Computed values

We ran HSE06@PBE on ilmenite-type lithium tantalate(112̄0) surface [R3̄, No. 148] (5.3 Å thick layer) and found that its ionisation energy is 8.21 eV.

When Hf(Y) in MgY₂Se₄ spinel (doped with 25% hafnium) is calculated with B3LYP, the calculated maximum gap around the Fermi energy is 1.802 eV and the calculated gap between the highest occupied and lowest unoccupied levels is 0.000 eV.

When NbWSi₄(100) surface [C2/m, No. 12] (12.1 Å thick layer) is calculated with rev-vdW-DF2, the electron work function is 4.41 eV.

When BeCo₂Si(110) surface [Fm3̄m, No. 225] (9.4 Å thick layer) is calculated with DFT-LDA, the electron work function is 5.39 eV.

We ran DFT (PBE) on a sheet of ZrVS₄ and found that its electronic DOS in a window of about ±0.4 eV centered on the Fermi energy is 0.456 states/eV per atom, its spin polarisation of the electronic states near the Fermi level is 83.04 % and its largest atomic spin magnetic moment is 1.003 μ_B.

We ran DFT (PBE) on beta-molybdenum digermanide(101) surface (9.3 Å thick layer) and found that its average distance from each atom to its closest neighbor is 2.654 Å, its height difference between the highest and lowest nuclei in the film is 8.136 Å and its minimum nearest-neighbour distance is 2.630 Å.

When the (010) surface of PtNiSi2 [Pmn21] (10.8 Å film) is calculated with DFT (PBEsol), the electron work function is 4.93 eV.

When ordered K₂PbPBr₀.₅Cl₀.₅ [Immm, No. 71] is calculated with DFT (PBE) (remark: doubtful: the k-mesh, or the interpolation on it, may be too coarse), the density ρ is 3.485 g/cc, the average distance from each atom to its closest neighbor is 2.904 Å and the unit-cell edge length c is 10.52 Å.